Simulation summary

Within SevenNet-0 (machine-learned potential), Ga5P2AsSb2 (Cm) (-4.5% uniaxial strain along [001], other dimensions held) is found to have an E(ε) − E(0) of 14.79 meV atom⁻¹ and a σ (uniaxial, tension positive) of -4.416 GPa.
ZnYPO (R-3m, no. 166) (-1.6% equibiaxial strain in (10-10)) was studied in PET-OMAD-S (machine-learned potential), where its E(ε) − E(0) equals 5.143 meV atom⁻¹ and its average of the two in-plane principal stresses (tension taken as positive) equals -3.302 GPa.
ZrHfO4 (P-4m2, no. 115) (uniaxial strain ∥ [001]: +3.6%, transverse dimensions constant) was studied in PBEsol, where its E(ε) − E(0) equals 11.94 meV atom⁻¹ and its σ (uniaxial, tension positive) equals 9.502 GPa.
Within PET-OMAD-S (machine-learned potential), Pb2TeS (P4/mmm, no. 123) (+3.6% [110]/[001] shear strain) is found to have an E(ε) − E(0) of 1.213 meV atom⁻¹ and a shear component of the stress tensor of 0.368 GPa.
WTa (Cmmm, no. 65) (uniaxially strained by +2% along [010]) was studied in SevenNet-0 (machine-learned potential), where its E(ε) − E(0) equals 3.178 meV atom⁻¹ and its σ (uniaxial, tension positive) equals 2.966 GPa.
PtLa2Si6 (Amm2, no. 38) ((001) biaxial strain, ε∥ = -2.4%, ε⊥ = 0) was studied in PET-OMat-S (machine-learned potential), where its E(ε) − E(0) equals 15.08 meV atom⁻¹ and its average of the two in-plane principal stresses (tension taken as positive) equals -5.186 GPa.
Within MACE-MPA-0 (machine-learned potential), Ti7V (P-6m2) (-1% biaxial strain in the (0001) plane) is found to have an E(ε) − E(0) of 2.437 meV atom⁻¹ and an average of the two in-plane principal stresses (tension taken as positive) of -2.297 GPa.
MoTiSr2O6 (I4/m, no. 87) (+2% equibiaxial strain in (110)) was studied in MACE-MPA-0 (machine-learned potential), where its E(ε) − E(0) equals 9.130 meV atom⁻¹ and its average of the two in-plane principal stresses (tension taken as positive) equals 5.688 GPa.
Within MEAM (force field), Fe2CoNi (P4/mmm) (-1.5% uniaxial strain along [100]) is found to have an E(ε) − E(0) of 0.250 meV atom⁻¹ and a σ (uniaxial, tension positive) of -0.458 GPa.
Within Stillinger-Weber (force field), ZnCdSSe (Pmm2, no. 25) (-1.6% equibiaxial strain in (001)) is found to have an E(ε) − E(0) of 4.154 meV atom⁻¹ and an average of the two in-plane principal stresses (tension taken as positive) of -1.758 GPa.
VTaO5 (Pmn21, no. 31) ((010) biaxial strain, ε∥ = +1.6%, ε⊥ = 0) was studied in r2SCAN+D3(BJ), where its E(ε) − E(0) equals 8.891 meV atom⁻¹ and its average of the two in-plane principal stresses (tension taken as positive) equals 6.595 GPa.
Ti6GaAs (P-6m2) (-2% biaxial strain in the (0001) plane) was studied in SevenNet-l3i5 (machine-learned potential), where its E(ε) − E(0) equals 7.648 meV atom⁻¹ and its average of the two in-plane principal stresses (tension taken as positive) equals -4.141 GPa.
Within PET-OMAD-S (machine-learned potential), NbSiC2 (P3m1, no. 156) (+2% equibiaxial strain in (0001)) is found to have an E(ε) − E(0) of 10.21 meV atom⁻¹ and an average of the two in-plane principal stresses (tension taken as positive) of 6.584 GPa.
Sb2Te3 (Pnma, no. 62) ((100) biaxial strain, ε∥ = +3%, ε⊥ = 0) was studied in PET-OMat-S+D3(BJ) (machine-learned potential), where its E(ε) − E(0) equals 12.51 meV atom⁻¹ and its average of the two in-plane principal stresses (tension taken as positive) equals 1.901 GPa.
Within LDA, ZrSnSe4 (P2/m) (-1.5% biaxial strain in the (100) plane) is found to have an E(ε) − E(0) of 3.521 meV atom⁻¹ and an average of the two in-plane principal stresses (tension taken as positive) of -1.646 GPa.
A 2D sheet of MoS2 (uniaxial ΔL/L0 = +0.8% along the in-plane direction orthogonal to a shortest lattice vector) was studied in SevenNet-l3i5 (machine-learned potential), where its E(ε) − E(0) equals 0.531 meV atom⁻¹ and its uniaxial stress as force per unit width (positive for tension) equals 0.729 N/m.